Computed values

Formula & Symmetry & Method & Remark & Result \\
\hline
trigonal InGa$_{2}$Sb$_{3}$ & P3m1 & PET-OMat-S (machine-learned potential) & - & atomic volume 32.2 A^3/atom \\
rhombohedral Gd$_{2}$SeO & R-3m & r2SCAN meta-GGA & doubtful: it includes the strain energy of another functional's geometry & E$_{form}$ -2.41 eV per atom \\